Relaxed structures from a DFT study of these cases:
- a Ga vacancy with added H near the interface of Al2SiO5 on GaN(0001)
- a Ga vacancy near the interface of Al2SiO5 on GaN(0001)

They can include metastable forms and reference structures, such as a clean host or a free molecule. Learned potentials proposed many of the starting structures, and made any amorphous part.

A periodic cell (Al30Ga74H5N75O76Si15, charge +1, net moment 3 μB), relaxed in r2SCAN:
275
Lattice="11.4785 0 0 -0.4415 11.47 0 0.5053 -0.5656 23.5528" pbc="T T T"
N 3.592 0.924 0.023
N 7.243 8.609 0.037
N 0.999 10.137 0.034
N 0.473 1.665 0.057
N 2.7 3.963 0.081
N 8.08 5.555 0.073
N 10.287 7.847 0.056
N 9.387 10.874 0.072
Ga 8.463 0.725 0.491
Ga 5.388 1.493 0.488
Ga 7.576 3.733 0.537
Ga 3.641 7.536 0.523
Ga 5.853 9.836 0.547
Ga 10.691 3.005 0.639
Ga 4.511 4.515 0.57
Ga 1.419 5.295 0.616
Ga 9.884 6.005 0.596
Ga 6.702 6.83 0.611
Ga 0.589 8.334 0.646
Ga 2.821 10.555 0.578
Ga 2.248 2.191 0.678
Ga 8.944 9.083 0.709
Ga -0.325 11.38 0.71
N 8.477 0.688 2.478
N 5.401 1.444 2.474
N 7.606 3.738 2.507
N 3.621 7.563 2.532
N 5.853 9.885 2.518
N 2.761 10.621 2.547
N 2.297 2.19 2.608
N 10.696 2.98 2.59
N 4.515 4.498 2.551
N 1.43 5.294 2.572
N 9.835 6.04 2.56
N 6.731 6.812 2.579
N 0.566 8.335 2.584
N 8.956 9.102 2.63
N -0.339 11.379 2.632
Ga 5.843 3.225 3.141
Ga 4.951 6.29 3.139
Ga 6.721 0.189 3.159
Ga 3.65 0.925 3.186
Ga 0.534 1.7 3.241
Ga 8.918 2.466 3.163
Ga 2.749 3.995 3.173
Ga 11.148 4.766 3.204
Ga 8.059 5.521 3.156
Ga 1.883 7.061 3.213
Ga 10.28 7.816 3.219
Ga 7.164 8.603 3.179
Ga 4.086 9.348 3.155
Ga 1.01 10.116 3.227
Ga 9.358 10.899 3.215
N 6.727 0.186 5.129
N 8.931 2.464 5.128
N 5.846 3.228 5.107
N 2.742 3.989 5.139
N 8.062 5.517 5.12
N 4.955 6.291 5.133
N 7.164 8.607 5.137
N 4.081 9.359 5.127
N 3.638 0.934 5.154
N 0.545 1.695 5.193
N 11.151 4.758 5.157
N 1.869 7.059 5.166
N 10.273 7.829 5.175
N 0.997 10.12 5.183
N 9.373 10.893 5.167
Ga 4.516 4.506 5.714
Ga 6.726 6.804 5.696
Ga 3.648 7.571 5.74
Ga 11.581 -0.09 5.821
Ga 8.491 0.691 5.785
Ga 5.399 1.457 5.768
Ga 2.316 2.21 5.801
Ga 10.694 2.976 5.779
Ga 7.606 3.735 5.75
Ga 1.437 5.271 5.785
Ga 9.826 6.035 5.763
Ga 0.562 8.341 5.818
Ga 8.932 9.103 5.781
Ga 5.835 9.872 5.773
Ga 2.763 10.621 5.81
N 4.45 4.299 7.645
N 6.948 6.874 7.617
N 8.504 0.688 7.741
N 5.386 1.463 7.726
N 10.701 2.975 7.737
N 7.61 3.728 7.716
N 1.435 5.274 7.743
N 9.848 6.035 7.715
N 3.488 7.721 7.664
N 8.941 9.104 7.743
N 5.828 9.88 7.739
N 11.574 -0.098 7.792
N 2.304 2.202 7.782
N 0.567 8.36 7.781
N 2.75 10.625 7.785
Ga 6.729 0.205 8.347
Ga 8.088 5.497 8.323
Ga 3.644 0.931 8.416
Ga 0.519 1.692 8.398
Ga 8.948 2.467 8.378
Ga 5.862 3.232 8.389
Ga 2.712 4.003 8.425
Ga 11.154 4.75 8.366
Ga 1.854 7.037 8.421
Ga 10.27 7.823 8.363
Ga 7.161 8.632 8.381
Ga 9.358 10.877 8.429
Ga 4.09 9.37 8.455
Ga 0.993 10.14 8.476
H 4.813 6.226 9.462
N 8.072 5.544 10.238
N 6.712 0.227 10.268
N 8.947 2.491 10.339
N 5.815 3.267 10.323
N 11.168 4.754 10.316
N 1.891 7.051 10.342
N 10.299 7.812 10.299
N 7.136 8.574 10.307
N 3.638 0.915 10.387
N 0.499 1.691 10.361
N 2.735 4.005 10.38
N 4.071 9.3 10.394
N 9.308 10.857 10.408
N 4.918 6.257 10.479
N 0.977 10.171 10.49
Ga 2.28 2.196 10.899
Ga 7.602 3.791 10.872
Ga 9.834 6.041 10.867
Ga 6.736 6.785 10.894
Ga 5.843 9.891 10.919
Ga 8.44 0.714 10.975
Ga 5.404 1.458 10.951
Ga 10.697 3.004 10.992
Ga 1.424 5.299 10.995
Ga 0.567 8.328 10.955
Ga 8.911 9.022 11.014
Ga 11.484 -0.065 11.062
Ga 4.488 4.468 11.094
Ga 2.807 10.596 11.132
Ga 3.601 7.557 11.168
H 9.005 8.645 12.489
O 6.012 10.38 12.616
O 7.563 3.833 12.713
O 9.786 5.675 12.706
O 6.828 6.406 12.675
O 8.35 1.088 12.838
O 5.45 1.82 12.803
O 2.229 2.088 12.756
O 0.934 8.18 12.754
O 11.086 0.371 12.91
O 11.097 3.156 12.89
O 4.149 4.156 12.94
O 1.179 5.447 12.887
O 3.554 7.086 12.929
O 3.304 10.396 12.888
Al 7.109 2.259 13.422
Al 0.611 1.777 13.529
Al 11.124 4.828 13.513
Al 8.185 5.432 13.521
Al 3.859 2.224 13.623
Al 2.152 6.634 13.836
Al 9.503 0.18 13.897
O 8.135 10.09 14.016
Si 6.448 10.087 14.104
Si 0.539 8.815 14.189
Al 6.339 7.044 14.287
O 1.325 10.198 14.442
Si 2.869 10.77 14.384
Si 4.28 4.747 14.479
O 10.481 8.879 14.48
O 3.458 0.868 14.635
O 8.115 7.031 14.619
O 5.928 8.654 14.609
O 8.776 4.471 14.874
O 5.566 5.588 14.851
Al 8.826 8.629 14.863
O 7.105 2.41 15.088
O 2.954 5.503 15.127
O 1.147 7.537 15.089
O 6.474 -0.275 15.168
O 0.791 1.74 15.2
O 4.084 3.234 15.154
O 11.199 5.245 15.283
O 9.729 0.76 15.471
O 3.55 10.263 15.848
Si 9.765 4.754 16.046
O 8.61 9.231 16.43
Al 0.09 6.758 16.451
Al 1.063 0.834 16.583
Si 6.673 2.444 16.585
Al 5.611 -0.369 16.66
Al 3.628 2.41 16.785
O 5.306 1.527 16.852
O 10.107 3.372 16.876
O 0.754 10.586 16.878
Al 9.494 1.369 17.021
O 1.776 3.516 17.001
Al 2.778 5.053 17.001
O 9.688 6.118 16.962
O 6.613 3.902 17.223
O 2.69 0.982 17.306
O 1.457 6.191 17.434
O 11.146 8.159 17.404
Al 2.652 10.639 17.396
O 7.775 1.61 17.528
Al 11.715 3.246 17.73
O 3.887 6.619 17.7
O 6.703 6.796 17.73
O 4.016 3.899 17.766
Si 8.137 9.707 17.843
O 6.524 10.137 17.762
O 11.309 1.395 17.893
Si 0.382 9.432 17.975
O 9.363 -0.275 18.236
Al 8.423 6.744 18.235
O 2.017 9.064 18.197
O 4.204 10.813 18.219
Si 5.317 6.91 18.527
Al 2.409 7.34 18.456
Al 5.575 4.094 18.602
O 8.432 8.452 18.838
O 11.315 4.11 19.188
Al 5.436 10.075 19.223
O 11.237 10.197 19.217
Al 10.745 0.151 19.261
O 8.814 5.312 19.273
O 4.959 8.313 19.288
Al 7.541 1.725 19.385
O 9.163 2.543 19.447
O 6.205 2.82 19.639
O 5.389 5.596 19.555
Si 9.748 4.093 19.671
O 7.09 0.078 19.959
O 2.069 6.966 20.058
O 10.68 0.901 20.91
O 5.354 10.028 21.087
O 1.749 -0.37 21.295
O 7.664 1.965 21.345
O 1.418 2.565 21.297
O 10.106 3.816 21.299
O 2.332 4.723 21.301
O 9.392 7.299 21.292
O 6.36 7.496 21.343
O 8.048 9.862 21.341
O 4.612 2.605 21.414
O 0.236 8.648 21.446
O 2.934 9.047 21.358
Al 9.435 2.139 21.539
Si 6.242 2.93 21.508
Al 0.459 4.229 21.546
O 6.7 4.474 21.502
Al 5.676 5.873 21.498
O 0.283 6.021 21.466
Si 2.425 6.35 21.494
O 4.057 6.677 21.506
Al 4.613 8.435 21.515
Si 6.76 10.806 21.475
Al 7.937 8.142 21.681
Al 0.833 0.99 21.753
Al 3.052 3.201 21.784
Si 10.878 7.315 21.849
Si 1.524 9.592 21.807
H 4.048 0.36 22.554
H 8.548 5.002 22.605
H 9.898 10.233 22.605
N 7.184 -0.341 23.252
N 9.47 1.932 23.433
N 6.318 2.69 23.418
N 2.318 6.521 23.368
N 11.696 4.167 23.502
N 5.48 5.716 23.532
N 4.634 8.738 23.49

A periodic cell (Al30Ga74H5N75O76Si15, charge +1, net moment 1 μB), relaxed in r2SCAN:
275
Lattice="11.4785 0 0 -0.4415 11.47 0 0.5053 -0.5656 23.5528" pbc="T T T"
N 3.592 0.924 0.024
N 7.243 8.61 0.039
N 1 10.137 0.035
N 0.474 1.665 0.057
N 2.701 3.964 0.082
N 8.081 5.555 0.074
N 10.288 7.848 0.058
N 9.388 10.875 0.072
Ga 8.464 0.725 0.492
Ga 5.389 1.493 0.489
Ga 7.578 3.734 0.537
Ga 3.642 7.535 0.526
Ga 10.692 3.005 0.64
Ga 4.512 4.516 0.571
Ga 1.42 5.296 0.618
Ga 9.885 6.005 0.597
Ga 6.703 6.83 0.612
Ga 0.59 8.334 0.648
Ga 5.853 9.836 0.55
Ga 2.822 10.555 0.58
Ga 2.249 2.192 0.679
Ga 8.944 9.084 0.71
Ga -0.324 11.381 0.711
N 8.478 0.689 2.478
N 5.402 1.445 2.474
N 7.607 3.739 2.507
N 3.622 7.563 2.534
N 5.852 9.885 2.521
N 2.763 10.62 2.55
N 2.298 2.191 2.608
N 10.697 2.981 2.59
N 4.516 4.498 2.551
N 1.432 5.297 2.575
N 9.837 6.041 2.561
N 6.732 6.812 2.579
N 0.569 8.335 2.586
N 8.957 9.103 2.631
N -0.338 11.38 2.632
Ga 5.844 3.225 3.141
Ga 4.953 6.29 3.142
Ga 6.722 0.19 3.159
Ga 3.65 0.926 3.187
Ga 0.535 1.701 3.241
Ga 8.919 2.467 3.164
Ga 2.75 3.996 3.173
Ga 11.15 4.767 3.204
Ga 8.06 5.522 3.156
Ga 1.887 7.062 3.22
Ga 10.281 7.817 3.22
Ga 7.165 8.604 3.179
Ga 4.086 9.346 3.162
Ga 1.011 10.117 3.227
Ga 9.358 10.9 3.214
N 6.727 0.187 5.13
N 8.932 2.465 5.128
N 5.848 3.229 5.106
N 2.743 3.991 5.139
N 8.063 5.518 5.12
N 4.955 6.294 5.131
N 7.165 8.608 5.137
N 4.078 9.355 5.136
N 3.638 0.935 5.154
N 0.546 1.698 5.193
N 11.154 4.761 5.157
N 1.876 7.064 5.175
N 10.275 7.831 5.175
N 0.996 10.122 5.182
N 9.373 10.895 5.166
Ga 4.518 4.508 5.708
Ga 6.726 6.804 5.692
Ga 11.581 -0.087 5.82
Ga 8.491 0.692 5.785
Ga 5.399 1.458 5.768
Ga 2.317 2.212 5.801
Ga 10.695 2.979 5.78
Ga 7.607 3.736 5.75
Ga 1.439 5.273 5.786
Ga 9.828 6.037 5.762
Ga 3.648 7.573 5.759
Ga 0.562 8.345 5.819
Ga 8.933 9.105 5.779
Ga 5.835 9.873 5.774
Ga 2.761 10.624 5.811
N 4.455 4.304 7.641
N 6.941 6.872 7.617
N 8.503 0.69 7.741
N 5.386 1.466 7.725
N 10.702 2.979 7.737
N 7.611 3.729 7.716
N 1.44 5.281 7.745
N 9.849 6.038 7.713
N 3.615 7.603 7.72
N 8.944 9.105 7.74
N 5.825 9.88 7.738
N 11.574 -0.095 7.79
N 2.306 2.204 7.781
N 0.579 8.358 7.781
N 2.754 10.616 7.784
H 4.312 6.933 8.052
Ga 6.726 0.205 8.346
Ga 8.09 5.498 8.319
Ga 3.643 0.926 8.411
Ga 0.52 1.695 8.395
Ga 8.949 2.469 8.377
Ga 5.862 3.236 8.388
Ga 2.716 4.005 8.422
Ga 11.16 4.755 8.364
Ga 1.875 7.052 8.41
Ga 10.279 7.827 8.357
Ga 7.164 8.636 8.373
Ga 4.081 9.355 8.442
Ga 9.359 10.879 8.425
Ga 0.994 10.142 8.473
N 8.077 5.543 10.235
N 6.712 0.227 10.268
N 8.947 2.494 10.34
N 5.814 3.266 10.322
N 11.172 4.757 10.316
N 1.892 7.059 10.339
N 10.297 7.814 10.293
N 7.14 8.581 10.299
N 3.637 0.918 10.383
N 0.498 1.693 10.358
N 2.736 4.006 10.378
N 4.065 9.306 10.387
N 9.308 10.861 10.405
N 0.976 10.176 10.486
N 4.929 6.264 10.699
Ga 5.403 1.455 10.949
Ga 2.278 2.196 10.898
Ga 7.6 3.793 10.872
Ga 9.84 6.043 10.866
Ga 6.763 6.795 10.884
Ga 0.562 8.333 10.949
Ga 5.838 9.89 10.913
Ga 8.439 0.716 10.973
Ga 10.699 3.007 10.99
Ga 1.429 5.306 10.991
Ga 8.914 9.027 11.011
Ga 11.483 -0.061 11.059
Ga 4.483 4.445 11.106
Ga 2.804 10.602 11.126
Ga 3.578 7.586 11.186
H 9.009 8.648 12.485
O 6.005 10.365 12.615
O 7.554 3.838 12.714
O 9.79 5.671 12.706
O 6.857 6.435 12.678
O 0.911 8.181 12.748
O 8.345 1.088 12.838
O 5.447 1.818 12.801
O 2.226 2.079 12.754
O 11.081 0.37 12.908
O 11.098 3.155 12.889
O 1.187 5.445 12.888
O 3.299 10.395 12.883
O 4.128 4.135 12.956
O 3.54 7.129 12.958
Al 7.105 2.26 13.422
Al 0.609 1.773 13.529
Al 11.13 4.825 13.511
Al 8.192 5.427 13.524
Al 3.854 2.219 13.626
Al 9.499 0.179 13.896
Al 2.152 6.62 13.856
O 8.132 10.089 14.015
Si 6.446 10.084 14.105
Si 0.533 8.811 14.186
Al 6.341 7.043 14.294
O 1.324 10.19 14.441
Si 2.867 10.764 14.382
Si 4.279 4.731 14.491
O 10.477 8.881 14.49
O 3.454 0.861 14.635
O 8.117 7.025 14.63
O 5.933 8.652 14.621
O 5.569 5.579 14.835
O 8.778 4.463 14.876
Al 8.822 8.63 14.865
O 7.098 2.409 15.088
O 2.958 5.494 15.138
O 1.14 7.532 15.088
O 6.469 -0.275 15.165
O 0.789 1.738 15.201
O 4.086 3.222 15.168
O 11.201 5.239 15.283
O 9.726 0.759 15.47
O 3.549 10.257 15.846
Si 9.768 4.748 16.046
O 8.606 9.23 16.432
Al 0.085 6.755 16.455
Al 1.063 0.83 16.583
Si 6.671 2.441 16.587
Al 5.609 -0.375 16.659
Al 3.63 2.404 16.798
O 5.306 1.521 16.859
O 10.108 3.367 16.878
O 0.752 10.582 16.876
Al 9.494 1.366 17.021
O 1.775 3.511 17.008
Al 2.775 5.047 17.013
O 9.69 6.113 16.961
O 6.607 3.9 17.222
O 2.689 0.976 17.309
O 1.456 6.189 17.436
O 11.143 8.156 17.407
Al 2.651 10.633 17.394
O 7.777 1.611 17.529
Al 11.713 3.241 17.735
O 3.886 6.613 17.705
O 6.703 6.793 17.728
O 4.014 3.893 17.778
Si 8.135 9.706 17.845
O 6.523 10.137 17.763
O 11.308 1.391 17.894
Si 0.38 9.429 17.976
O 9.362 -0.277 18.238
Al 8.423 6.742 18.235
O 2.015 9.061 18.197
O 4.202 10.807 18.218
Si 5.318 6.908 18.53
Al 2.409 7.338 18.459
Al 5.576 4.093 18.607
O 8.43 8.45 18.839
O 11.314 4.109 19.19
Al 5.435 10.073 19.224
O 11.237 10.195 19.218
Al 10.745 0.149 19.263
O 8.813 5.311 19.273
O 4.959 8.311 19.288
Al 7.541 1.723 19.386
O 9.164 2.542 19.45
O 6.207 2.819 19.642
O 5.392 5.595 19.558
Si 9.748 4.092 19.673
O 7.089 0.077 19.959
O 2.069 6.965 20.06
O 10.681 0.9 20.911
O 5.353 10.027 21.088
O 1.75 -0.371 21.296
O 7.665 1.962 21.347
O 1.418 2.565 21.298
O 10.106 3.815 21.301
O 2.333 4.723 21.303
O 9.392 7.3 21.294
O 6.361 7.496 21.344
O 8.048 9.862 21.341
O 4.613 2.604 21.415
O 0.237 8.647 21.448
O 2.935 9.045 21.359
Al 9.436 2.138 21.54
Si 6.243 2.929 21.511
Al 0.459 4.229 21.549
O 6.702 4.473 21.503
Al 5.678 5.873 21.502
O 0.28 6.019 21.466
Si 2.428 6.35 21.497
O 4.059 6.677 21.507
Al 4.614 8.435 21.517
Si 6.76 10.806 21.476
Al 7.937 8.143 21.683
Al 0.835 0.989 21.753
Al 3.052 3.201 21.785
Si 1.524 9.592 21.809
Si 10.878 7.314 21.851
H 4.048 0.361 22.556
H 8.549 5.003 22.606
H 9.898 10.233 22.606
N 7.184 -0.342 23.253
N 9.471 1.932 23.433
N 6.319 2.69 23.419
N 2.319 6.521 23.369
N 11.697 4.167 23.503
N 5.481 5.716 23.532
N 4.634 8.737 23.492

A periodic cell (Al30Ga74H5N75O76Si15, net moment 2 μB), relaxed in r2SCAN:
275
Lattice="11.4785 0 0 -0.4415 11.47 0 0.5053 -0.5656 23.5528" pbc="T T T"
N 3.592 0.927 0.027
N 7.243 8.611 0.038
N 1 10.139 0.036
N 0.474 1.666 0.058
N 2.701 3.966 0.081
N 8.081 5.556 0.072
N 10.288 7.849 0.059
N 9.388 10.876 0.073
Ga 8.463 0.727 0.498
Ga 5.388 1.498 0.497
Ga 7.576 3.735 0.545
Ga 3.643 7.537 0.536
Ga 10.692 3.005 0.648
Ga 4.512 4.519 0.578
Ga 1.422 5.296 0.629
Ga 9.883 6.007 0.606
Ga 6.702 6.83 0.618
Ga 5.852 9.837 0.557
Ga 2.823 10.559 0.589
Ga 2.25 2.196 0.689
Ga 0.59 8.334 0.654
Ga 8.942 9.085 0.716
Ga -0.325 11.383 0.717
N 8.477 0.69 2.479
N 5.401 1.45 2.476
N 7.604 3.74 2.509
N 4.516 4.501 2.545
N 3.621 7.565 2.531
N 5.851 9.887 2.522
N 2.3 2.197 2.613
N 10.697 2.982 2.593
N 1.434 5.297 2.578
N 9.836 6.042 2.563
N 6.731 6.813 2.575
N 0.567 8.337 2.587
N 8.956 9.104 2.632
N 2.762 10.624 2.552
N -0.338 11.382 2.634
Ga 6.719 0.193 3.168
Ga 3.651 0.931 3.199
Ga 8.916 2.47 3.172
Ga 5.838 3.234 3.164
Ga 2.76 4.002 3.199
Ga 11.151 4.769 3.214
Ga 8.056 5.524 3.167
Ga 4.951 6.288 3.162
Ga 1.887 7.064 3.228
Ga 10.28 7.818 3.228
Ga 7.162 8.601 3.19
Ga 4.085 9.346 3.17
Ga 1.011 10.118 3.236
Ga 9.357 10.902 3.223
Ga 0.537 1.705 3.252
N 6.725 0.189 5.131
N 8.932 2.465 5.129
N 5.841 3.239 5.116
N 8.06 5.519 5.122
N 4.953 6.296 5.122
N 7.162 8.606 5.14
N 4.077 9.358 5.136
N 3.638 0.939 5.158
N 0.548 1.7 5.197
N 2.752 3.999 5.15
N 11.152 4.761 5.16
N 1.873 7.066 5.174
N 10.273 7.83 5.177
N 0.995 10.124 5.185
N 9.372 10.894 5.169
Ga 6.713 6.799 5.717
Ga 11.581 -0.085 5.828
Ga 8.488 0.693 5.791
Ga 5.399 1.47 5.785
Ga 2.322 2.224 5.819
Ga 10.694 2.979 5.787
Ga 7.601 3.736 5.761
Ga 4.522 4.524 5.816
Ga 1.443 5.272 5.796
Ga 9.823 6.035 5.772
Ga 3.651 7.57 5.764
Ga 0.562 8.344 5.825
Ga 8.928 9.103 5.788
Ga 5.834 9.873 5.781
Ga 2.763 10.627 5.818
N 6.921 6.86 7.626
N 8.503 0.685 7.744
N 5.394 1.463 7.732
N 10.7 2.974 7.74
N 7.609 3.722 7.718
N 4.503 4.473 7.713
N 1.441 5.276 7.747
N 9.848 6.031 7.718
N 3.609 7.607 7.715
N 8.94 9.101 7.745
N 5.828 9.876 7.741
N 11.572 -0.096 7.795
N 2.304 2.209 7.788
N 0.573 8.357 7.783
N 2.755 10.615 7.786
H 4.276 6.891 8.021
Ga 6.72 0.207 8.345
Ga 8.072 5.498 8.31
Ga 3.647 0.935 8.402
Ga 0.531 1.699 8.393
Ga 8.939 2.47 8.374
Ga 5.807 3.289 8.36
Ga 2.797 4.032 8.393
Ga 11.167 4.75 8.36
Ga 1.878 7.046 8.4
Ga 10.274 7.821 8.356
Ga 7.156 8.616 8.37
Ga 4.082 9.345 8.437
Ga 9.357 10.874 8.425
Ga 0.995 10.141 8.47
N 8.077 5.537 10.232
N 6.713 0.219 10.272
N 8.947 2.489 10.339
N 5.815 3.256 10.317
N 11.171 4.753 10.316
N 1.889 7.056 10.334
N 10.297 7.81 10.295
N 7.142 8.574 10.301
N 3.637 0.915 10.38
N 0.497 1.689 10.361
N 2.735 4 10.372
N 4.065 9.304 10.386
N 9.308 10.856 10.407
N 0.976 10.171 10.487
N 4.927 6.258 10.676
Ga 5.404 1.458 10.935
Ga 2.28 2.199 10.884
Ga 7.591 3.787 10.857
Ga 9.836 6.036 10.856
Ga 6.752 6.783 10.871
Ga 0.564 8.327 10.944
Ga 5.84 9.883 10.908
Ga 8.439 0.713 10.966
Ga 10.698 3.003 10.981
Ga 1.436 5.296 10.972
Ga 8.912 9.021 11.008
Ga 11.484 -0.065 11.052
Ga 4.485 4.446 11.071
Ga 2.808 10.603 11.116
Ga 3.585 7.572 11.164
H 9.018 8.656 12.488
O 6 10.339 12.618
O 2.228 2.074 12.749
O 7.56 3.835 12.707
O 9.794 5.672 12.704
O 6.868 6.437 12.675
O 8.342 1.084 12.837
O 5.448 1.81 12.801
O 0.914 8.183 12.751
O 11.081 0.367 12.909
O 11.099 3.154 12.889
O 4.133 4.135 12.945
O 1.192 5.448 12.879
O 3.543 7.138 12.948
O 3.296 10.421 12.882
Al 7.103 2.26 13.412
Al 0.611 1.772 13.519
Al 11.139 4.828 13.495
Al 8.193 5.426 13.51
Al 3.857 2.226 13.613
Al 2.152 6.632 13.836
Al 9.499 0.18 13.89
O 8.134 10.089 14.019
Si 6.447 10.078 14.106
Si 0.537 8.815 14.186
Al 6.35 7.043 14.285
O 1.327 10.196 14.446
Si 2.867 10.78 14.379
Si 4.279 4.739 14.473
O 10.484 8.885 14.502
O 3.454 0.877 14.647
O 8.124 7.027 14.632
O 5.942 8.648 14.64
O 5.565 5.587 14.831
O 8.757 4.47 14.879
Al 8.825 8.631 14.863
O 7.098 2.404 15.083
O 2.957 5.499 15.126
O 1.144 7.535 15.088
O 6.47 -0.278 15.165
O 0.783 1.73 15.194
O 4.089 3.231 15.161
O 11.194 5.24 15.273
O 9.723 0.752 15.47
O 3.549 10.265 15.845
Si 9.762 4.75 16.034
Al 0.087 6.753 16.446
O 8.613 9.231 16.433
Al 1.059 0.822 16.574
Si 6.666 2.44 16.579
Al 5.607 -0.375 16.655
Al 3.624 2.4 16.776
O 5.303 1.519 16.854
O 10.104 3.363 16.86
O 0.751 10.575 16.877
Al 9.49 1.373 17.014
O 1.773 3.51 16.984
Al 2.777 5.045 16.992
O 9.693 6.109 16.96
O 6.6 3.897 17.219
O 2.683 0.974 17.307
O 1.458 6.184 17.428
O 11.147 8.148 17.414
Al 2.65 10.633 17.392
O 7.772 1.61 17.525
Al 11.712 3.24 17.71
O 3.887 6.611 17.698
O 6.706 6.788 17.728
O 4.006 3.887 17.771
Si 8.137 9.706 17.844
O 6.525 10.136 17.763
O 11.307 1.39 17.886
Si 0.381 9.425 17.977
O 9.359 -0.276 18.241
Al 8.426 6.739 18.231
O 2.017 9.058 18.197
O 4.202 10.806 18.218
Si 5.319 6.904 18.524
Al 2.408 7.33 18.454
Al 5.566 4.087 18.602
O 8.432 8.448 18.836
O 11.313 4.11 19.161
Al 5.435 10.069 19.222
O 11.236 10.196 19.215
Al 10.745 0.153 19.258
O 8.818 5.31 19.273
O 4.962 8.309 19.277
Al 7.542 1.726 19.384
O 9.166 2.542 19.436
O 6.205 2.818 19.638
O 5.387 5.591 19.552
Si 9.755 4.089 19.662
O 7.086 0.081 19.962
O 2.067 6.962 20.057
O 10.683 0.901 20.908
O 5.352 10.025 21.084
O 1.747 -0.372 21.296
O 7.67 1.971 21.341
O 1.419 2.566 21.3
O 10.118 3.81 21.289
O 2.331 4.725 21.305
O 9.392 7.305 21.293
O 6.36 7.497 21.341
O 8.045 9.862 21.338
O 4.613 2.611 21.41
O 0.238 8.646 21.448
O 2.933 9.046 21.357
Al 9.439 2.139 21.544
Si 6.245 2.932 21.513
O 6.703 4.476 21.497
Al 5.677 5.874 21.505
O 0.275 6.019 21.465
Si 2.428 6.352 21.497
O 4.059 6.679 21.501
Al 4.612 8.437 21.528
Si 6.757 10.807 21.477
Al 0.462 4.231 21.566
Al 7.935 8.143 21.687
Al 0.835 0.99 21.757
Al 3.053 3.203 21.789
Si 1.524 9.592 21.813
Si 10.877 7.315 21.854
H 4.048 0.363 22.559
H 8.548 5.002 22.604
H 9.898 10.235 22.607
N 7.182 -0.338 23.252
N 9.472 1.934 23.434
N 6.319 2.693 23.414
N 2.319 6.524 23.368
N 11.698 4.169 23.509
N 5.48 5.719 23.526
N 4.633 8.74 23.492
